Simulation summary

TaNbAs2Se2 in C2/c was studied in AM05 (remark: doubtful: it includes the strain energy of another functional's geometry), where its mixing enthalpy with respect to Immm TaAsSe and Immm NbAsSe equals -1.683 meV per atom.